Computed values

When Ca2Ir2InSn3 (Cm) is calculated with r2SCAN+D3(BJ)-ATM, the average volume per atom is 22.0 A^3/atom.
We ran DFT-r2SCAN on In5P4As (R-3m) and found that its average volume per atom is 21.2 A^3/atom.
When Li4OBr2 (I4/mmm) is calculated with DFT-PBEsol, the average volume per atom is 14.7 A^3/atom.
When NiAgAl2 (Fm-3m) is calculated with DFT-HSE06, the average volume per atom is 13.9 A^3/atom.
When Ti2ZrRh3 (P4/mmm) is calculated with MACE-MPA-0 (machine-learned potential), the average volume per atom is 16.0 A^3/atom.
When Hf4V3Fe3W2 (R-3m) is calculated with MACE-MPA-0 (machine-learned potential), the average volume per atom is 16.1 A^3/atom.
When Au3Ag (Cmmm) is calculated with DFT-HSE06, the average volume per atom is 17.6 A^3/atom.
We ran PET-OMat-S (machine-learned potential) on cesium hexabromouranate(IV) (Fm-3m) and found that its average volume per atom is 41.8 A^3/atom.